First-principles data

Within HISS, the (100) face of TaHfSi (space group P4/nmm) (9.5 Å slab) is found to have an E<sub>vac</sub> − E<sub>F</sub> of 4.34 eV.
The (110) surface of Ta5Rh (space group P4/mmm) (9.2 Å film) was studied in MS-B86bl, where its E<sub>vac</sub> − E<sub>F</sub> equals 4.49 eV.
A (110) film of MgIrZn (about 9 Å thick, with Cd for the outermost Mg) was studied in HSE06, where its E<sub>vac</sub> − E<sub>F</sub> equals 4.52 eV.
Within r²SCAN, the (100) face of WTi<sub>2</sub>B<sub>2</sub> (space group P4/mbm) (6.0 Å slab) is found to have an E<sub>vac</sub> − E<sub>F</sub> of 3.89 eV.
Within r²SCAN, the (100) face of RhBaB (space group P4/nmm) (9.7 Å slab) is found to have an E<sub>vac</sub> − E<sub>F</sub> of 2.74 eV.
Within HSE06, a thin (010)-oriented layer of Pd<sub>4</sub>InSb<sub>3</sub> (about 11 Å thick, orientation given in the ordered crystal's axes, with arsenic in place of the outermost antimony) is found to have an E<sub>vac</sub> − E<sub>F</sub> of 4.96 eV.
Within PBEsol, the (10-10) face of Sc<sub>2</sub>Se (space group P6<sub>3</sub>/mmc) (9.2 Å slab) is found to have an E<sub>vac</sub> − E<sub>F</sub> of 2.93 eV.
The (11-20) face of Ti<sub>2</sub>Hf<sub>2</sub>C<sub>3</sub>N (space group R-3m) (7.9 Å slab) was studied in r²SCAN, where its E<sub>vac</sub> − E<sub>F</sub> equals 3.62 eV.
Within r²SCAN, the (100) face of Mn<sub>2</sub>HfP<sub>2</sub> (space group I4/mmm) (3.8 Å slab) is found to have an E<sub>vac</sub> − E<sub>F</sub> of 4.44 eV.
Within rVV10, a 2D sheet of Sn<sub>4</sub>TaS<sub>5</sub>Se<sub>5</sub> (space group Cm) (layer number N = 1) (remark: doubtful) is found to have an E<sub>vac</sub> − E<sub>F</sub> of 5.58 eV.
The (0001) surface of TiZn6 (space group R-3m) (6.9 Å film) was studied in BEEF-vdW, where its E<sub>vac</sub> − E<sub>F</sub> equals 4.21 eV.
The (10-10) surface of AgGa3Al (space group P63mc) (10.2 Å film) was studied in PBEsol, where its E<sub>vac</sub> − E<sub>F</sub> equals 4.22 eV.
The (010) face of ZnPtSr (space group Pnma) (8.9 Å slab) was studied in r²SCAN+SOC, where its E<sub>vac</sub> − E<sub>F</sub> equals 3.10 eV.
The (11-20) face of NiCo<sub>2</sub>Ru (space group P-6m2) (3.8 Å slab) was studied in PBEsol, where its E<sub>vac</sub> − E<sub>F</sub> equals 4.53 eV.
Within PBEsol, the (001) face of GaRh<sub>5</sub>Y<sub>6</sub> (space group Immm) (21.7 Å slab) is found to have an E<sub>vac</sub> − E<sub>F</sub> of 3.39 eV.
The (100) surface of NbRh5 (space group Cmmm) (7.7 Å film) was studied in LDA, where its E<sub>vac</sub> − E<sub>F</sub> equals 4.83 eV.
The (110) face of SnPdBa (space group P2<sub>1</sub>3) (10.0 Å slab) was studied in r²SCAN+SOC, where its E<sub>vac</sub> − E<sub>F</sub> equals 2.62 eV.
The (010) face of NiCoRu<sub>2</sub>Ge<sub>4</sub> (space group Cm) (5.6 Å slab) was studied in HSEsol, where its E<sub>vac</sub> − E<sub>F</sub> equals 4.90 eV.
The (11-20) face of Hf<sub>4</sub>GeC<sub>2</sub>Bi (space group P-6m2) (5.0 Å slab) was studied in HISS, where its E<sub>vac</sub> − E<sub>F</sub> equals 3.74 eV.
Within r²SCAN+rVV10, the (001) face of Y<sub>3</sub>Te<sub>2</sub>S<sub>2</sub> (space group C2/m) (14.4 Å slab) is found to have an E<sub>vac</sub> − E<sub>F</sub> of 4.14 eV.
Within PBEsol, the (10-10) surface of PdAu3Cu2In3 (space group P-62m) (6.6 Å film) is found to have an E<sub>vac</sub> − E<sub>F</sub> of 4.79 eV.
The (100) face of AgAuHf (space group P4/nmm) (5.1 Å slab) was studied in HISS+SOC, where its E<sub>vac</sub> − E<sub>F</sub> equals 3.89 eV.
Within PBEsol, a neutral missing silicon atom (v<sub>Si</sub>) in a sheet of SiBiTe<sub>3</sub> (30 atoms per supercell) is found to have an E<sub>vac</sub> − E<sub>F</sub> of 5.18 eV.
Within PBEsol, the (010) face of MnIr<sub>2</sub>Te<sub>6</sub> (space group C2/m) (4.0 Å slab) is found to have an E<sub>vac</sub> − E<sub>F</sub> of 4.48 eV.
The (010) face of W<sub>2</sub>TaZrC<sub>4</sub> (space group P2<sub>1</sub>/m) (7.8 Å slab) was studied in HSE06, where its E<sub>vac</sub> − E<sub>F</sub> equals 3.95 eV.
The (010) face of Pt<sub>5</sub>Mo (space group Cmmm) (11.8 Å slab) was studied in r²SCAN, where its E<sub>vac</sub> − E<sub>F</sub> equals 5.21 eV.
Within PBEsol, the (010) face of Ir<sub>5</sub>Ta (space group Cmmm) (11.6 Å slab) is found to have an E<sub>vac</sub> − E<sub>F</sub> of 5.12 eV.
Within vdW-DF3-opt1, a (11-20) film of AuBi2As (about 10 Å thick (on the ordered crystal's own axes), with Ag for the outermost Au) is found to have an E<sub>vac</sub> − E<sub>F</sub> of 4.40 eV.
The (11-20) face of Pt<sub>3</sub>Ba (space group R-3m) (4.5 Å slab) was studied in r²SCAN, where its E<sub>vac</sub> − E<sub>F</sub> equals 4.43 eV.
Within PBEsol, the (11-20) face of Sn<sub>2</sub>Cu<sub>2</sub>Pd (space group P-6m2) (4.4 Å slab) is found to have an E<sub>vac</sub> − E<sub>F</sub> of 4.62 eV.
The (100) face of Zn<sub>2</sub>IrTa (space group I-4m2) (10.4 Å slab) was studied in mBEEF, where its E<sub>vac</sub> − E<sub>F</sub> equals 4.81 eV.
The (100) face of Ag<sub>3</sub>Au<sub>4</sub>Pd (space group I4/mmm) (10.1 Å slab) was studied in HSE12s, where its E<sub>vac</sub> − E<sub>F</sub> equals 4.67 eV.